Calculated properties

| crystal | symmetry | case | functional | remark | result |
|---|---|---|---|---|---|
| ZrGe₂O₆ | P3̄1m | - | strained cells' stresses (r²SCAN+rVV10) | - | longitudinal modulus, as AMSET was given it 410 GPa |
| defect chalcopyrite mercury gallium sulfide | - | - | r2SCAN meta-GGA | - | lattice thermal conductivity in its best direction at 300 K by the Boltzmann equation in r2SCAN 2.39 W/(m K) |
| Fe6Ti4O15 | P-1 | - | r²SCAN+U | without LO-TO splitting | highest zone-center phonon frequency 724 cm-1 |
| Ag₂CdSiSe₄ | I4̄ | - | ensemble Monte Carlo (on r²SCAN's valleys corrected by HSE06) | with imaginary phonons left out | fall of the electrons' velocity between the field of its maximum and twice that field 32 %; maximum drift velocity of electrons 1.608 10⁷ cm/s; field at which electrons reach 90% of their maximum velocity 20 kV/cm; electron mobility along the field by Monte Carlo 820 cm²/(V s); field at the electrons' peak velocity 27 kV/cm; mean energy of electrons at 100 kV/cm 0.903 eV |
| 1T-zirconium(IV) selenide | - | - | optB86b-vdW | - | formation energy -1.37 eV/atom |
| Mn3Al5 | I4/mmm | - | r²SCAN, with independent particles | - | film's extinction coefficient k at 193 nm 2.57; film's refractive index n at 193 nm 1.25; thickness for an optical density of 3 at 193 nm 43 nm |
| nickelous sulfate | Cmcm | temperature: 300, mass of: Ni, mass: 117.4 | Boltzmann equation in r²SCAN+U, with Ni's mass set to 117.4 | - | mean width of the phonons, as a share of their frequency, at 300 K by the Boltzmann equation in r2SCAN+U, with one element's mass changed 1.58 %; share of the lattice thermal conductivity that is tunnelling between modes at 300 K by the Boltzmann equation in r2SCAN+U, with one element's mass changed 1.77 %; share of the heat-carrying phonons' scattering that is by four-phonon collisions at 300 K by the Boltzmann equation in r2SCAN+U, with one element's mass changed 6.3 %; free path beyond which half of the heat is carried at 300 K by the Boltzmann equation in r2SCAN+U, with one element's mass changed 39.6 nm |
| MnSn₂O₆ | Pbcn | (100)-oriented surface | r²SCAN+U | - | surface energy 1.75 J/m2 |